Computed values

When the etch step (*O)3SiF + HF(g) + NH3(g) → (*O)2SiF2 + *OH + NH3(g) (HF breaking the Si-O back bond, with NH3 as the proton's relay; once the site has reacted with 1 HF) on bare (0001) surface of α-quartz SiO2, capped by siloxane (Si–O–Si) bridges (lateral cell size: 1.44 nm²) is calculated with r²SCAN+rVV10 (remark: not checked against measurements), the co-adsorption energy of both molecules before reaction (negative if bound) is -1.06 eV, the reaction energy (from the separated reactants to the separated products) is -0.32 eV, the reaction energy (from the separated reactants to the separated products, at the best site found) is -0.41 eV, the reaction energy (from the separated reactants to the adsorbed products, before desorption) is -0.92 eV and the desorption energy of the gaseous product is 0.60 eV.